Calculated properties

MnPrO4 (space group P2_1/c, #14) by r2SCAN+rVV10 (remark: 4f moments left out; the magnetic order is undecided) → total magnetic moment per atom 0.3 μ_B/atom
Tc3Th5 (space group P6_3/mcm, #193) by r2SCAN+rVV10 → total magnetic moment per atom 0.0 μ_B/atom
BiAcLi (space group P4/nmm, #129) by r2SCAN+rVV10 → total magnetic moment per atom 0.0 μ_B/atom
Mo2As3 (space group C2/m, #12) by r2SCAN → total magnetic moment per atom 0.0 μ_B/atom
La3ZnN (space group Pnma) by r2SCAN → total magnetic moment per atom 0.0 μ_B/atom
Mn2DySi2 (space group I4/mmm, #139) by r2SCAN (remark: 4f moments left out) → total magnetic moment per atom 0.0 μ_B/atom [observed: saturation moment per atom 1.31 μB (ThCr2Si2 type, powder, 4.2 K, at 20 kOe, Faraday method)]
Al2SbAs (space group I-42d) by r2SCAN → total magnetic moment per atom 0.0 μ_B/atom
CdSbP (space group C2, #5) by HSE06+D3 → total magnetic moment per atom 0.0 μ_B/atom